Formula & Space group & Theory & Area-normalized exfoliation energy [meV/Å^2] & Exfoliation energy per atom [meV atom⁻¹] & IE (monolayer) [eV] & 1L electron affinity [eV] & Overall nucleus-to-nucleus thickness of the 2D sheet [Å] \\
\hline
aluminium thiophosphate & P21/c & r2SCAN+rVV10 & 14.5 & 56 & 6.38 & 3.56 & 3.38 \\